{"compound": "Fe3Ge", "space_group": "Fm-3m", "system": "Ag substituting for Fe (next to 4 Fe and 4 Ge), 8.33% Ag", "method": "PBEsol", "lattice parameter a [Å]": 5.714, "⟨d_NN⟩ (dopant site, 8-fold coordination) [Å]": 2.563, "relative change in volume per atom [%]": 4.464}
{"compound": "TaMnFeSn", "space_group": "F4̄3m, no. 216", "system": "neutral antisite iron on the tin sublattice (Fe_Sn), 32-atom cell, from the pure elements", "method": "rev-vdW-DF2", "remark": "doubtful: it includes the strain energy of another functional's geometry", "E_f [eV]": 1.30}
{"compound": "Sc5ZrIn4", "space_group": "P4/mmm", "system": "neutral Sc vacancy (site 2 of 3), 40-atom cell", "method": "PBEsol", "average DOS within approximately ±0.4 eV of the Fermi level [states/eV per atom]": 0.850}
{"compound": "Ti₂CoNi₂Si₄", "space_group": "P3m1, no. 156", "system": "neutral vacancy on the nickel sublattice (V_Ni) (next to 5 Si and 3 Ti), 36-atom cell, from the pure elements", "method": "SOGGA", "E_f [eV]": 2.19}
{"compound": "TaSiGe", "space_group": "Fmm2, no. 42", "method": "r2SCAN", "average DOS within approximately ±0.4 eV of the Fermi level [states/eV per atom]": 0.261, "excess enthalpy over a mechanical mixture of I4/mmm TaGe₂ and I4/mmm TaSi₂ [meV/atom]": 22.17}
{"compound": "Cu₂SnBr₆", "space_group": "R3̄, no. 148", "system": "2D form, 1 layer", "method": "r2SCAN+D3(BJ)", "EA [eV]": 5.34}
{"compound": "ordered La₄SbSe₀.₅S₂.₅", "space_group": "Fmmm, no. 69", "method": "r2SCAN", "heat of formation [eV/atom]": -2.14}
{"compound": "Pt₃Cu₁₇AuZn₃", "space_group": "C2, no. 5", "method": "r2SCAN", "lattice parameter a [Å]": 9.998, "lattice constant b [Å]": 8.962, "c-axis lattice parameter [Å]": 6.769}
{"compound": "PbPoMnO₆", "space_group": "P312, no. 149", "system": "neutral vacancy on the oxygen sublattice (V_O), 27-atom cell", "method": "PBEsol+U", "total magnetization of the cell [μ_B]": 7, "largest local spin magnetic moment μ_spin [μ_B]": 2.994}
{"compound": "Ca₂Pd₃Sb₂", "space_group": "C2/m, no. 12", "system": "neutral antisite antimony on the calcium sublattice (Sb_Ca), 28-atom cell", "method": "r2SCAN", "average DOS within approximately ±0.4 eV of the Fermi level [states/eV per atom]": 0.371}
{"compound": "(110)-oriented Sc₂AgGa surface", "space_group": "P4/mmm, no. 123", "system": "7.0 Å film", "method": "r2SCAN", "calculated band gap [eV]": 0.00}
{"compound": "GdPtSi", "system": "slab cut parallel to the (110) plane, about 7 Å thick, with Pd for the outermost Pt", "method": "HSEsol", "calculated band gap [eV]": 0.00}
{"compound": "InB2NSb2", "space_group": "Cm", "method": "LDA", "remark": "doubtful: the average over energy may be far from the value at the Fermi level itself, and can even change the other way", "average DOS within approximately ±0.4 eV of the Fermi level [states/eV per atom]": 0.104}
{"compound": "Ca2MgAg4Al3", "space_group": "P-4m2", "system": "Ga substituting for Mg, 1 in 4", "method": "PET-OMat-S (machine-learned potential)", "energy of substitution [eV]": -0.02}
{"compound": "Nb₂Pd₃", "space_group": "Fmmm, no. 69", "method": "PBEsol", "mean atomic volume [A^3/atom]": 15.5}
{"compound": "PdTe₂", "space_group": "Pnma, no. 62", "system": "substitutional selenium impurity at the tellurium site (Se_Te) (site 2 of 2), 1 in 16", "method": "HSE06", "remark": "doubtful: it includes the strain energy of another functional's geometry", "energy of substitution [eV]": 0.30}
{"compound": "Sr₂SbNO₃", "space_group": "Cmcm, no. 63", "method": "HSE06", "heat of formation [eV/atom]": -1.84}
{"compound": "La2Ru3CoGa4", "space_group": "C222", "method": "r2SCAN", "lattice parameter a [Å]": 6.196, "lattice constant b [Å]": 6.208, "c-axis lattice parameter [Å]": 9.576}
{"compound": "TaMo₇N₈", "space_group": "Cm, no. 8", "method": "HSE06", "average DOS within approximately ±0.4 eV of the Fermi level [states/eV per atom]": 0.308}
{"compound": "(110)-oriented VCr₂Mn surface", "space_group": "F4̄3m, no. 216", "system": "6.0 Å film", "method": "PBEsol", "remark": "doubtful", "electron work function [eV]": 4.92}
{"compound": "Ir4CoAl5", "space_group": "P4/mmm", "system": "(110) surface, 6.3 Å film", "method": "r2SCAN", "remark": "doubtful", "surface energy [J/m2]": 2.26}
{"compound": "(100)-oriented Ag₅Sn surface", "space_group": "Cmmm, no. 65", "system": "6.3 Å film", "method": "LDA (VWN)", "remark": "doubtful: it includes the strain energy of another functional's geometry", "surface energy [J/m2]": 1.12}
{"compound": "MgAg5Zn2", "space_group": "I4/mcm", "system": "neutral Zn vacancy, 32-atom cell, from the pure elements", "method": "HSE06", "remark": "doubtful: it includes the strain energy of another functional's geometry", "E_f [eV]": 0.35}
{"compound": "(100)-oriented Ba₂Sr₄Bi₃O₂ surface", "space_group": "I4/mmm, no. 139", "system": "7.6 Å film", "method": "MACE-MPA-0 (machine-learned potential)", "surface energy [J/m2]": 0.54}
{"compound": "Sb₂Te₂Se₃", "space_group": "C2/m, no. 12", "method": "GW (G0W0@r2SCAN)", "remark": "doubtful", "calculated band gap [eV]": 0.58}
{"compound": "MgLaAgSi2", "space_group": "I-4m2", "system": "(100) surface, 4.2 Å film", "method": "PBEsol+D3", "average DOS within approximately ±0.2 eV of the Fermi level [states/eV per atom]": 0.494}
{"compound": "MoAl", "space_group": "P4/nmm", "method": "SOGGA", "mean atomic volume [A^3/atom]": 15.0}
{"compound": "MgB4", "space_group": "Pnma", "system": "Sr substituting for Mg, 1 in 8", "method": "optB88-vdW", "remark": "doubtful: it includes the strain energy of another functional's geometry", "energy of substitution [eV]": 0.14}
{"compound": "LuCd", "system": "slab cut parallel to the (110) plane, about 13 Å thick, with Hg for the outermost Cd", "method": "PBEsol", "electron work function [eV]": 3.82}
{"compound": "NaLiMnBr₄", "space_group": "I4̄, no. 82", "method": "PBEsol", "heat of formation [eV/atom]": -1.27}
{"compound": "(001)-oriented TiPd₄ surface", "space_group": "I4/m, no. 87", "system": "5.8 Å film", "method": "mBEEF", "electron work function [eV]": 4.41}
{"compound": "ordered AlP₀.₅As₀.₅", "space_group": "R3̄m, no. 166", "system": "neutral antisite arsenic on the aluminum sublattice (As_Al) (next to 6 As), 32-atom cell", "method": "r2SCAN", "average DOS within approximately ±0.4 eV of the Fermi level [states/eV per atom]": 0.258}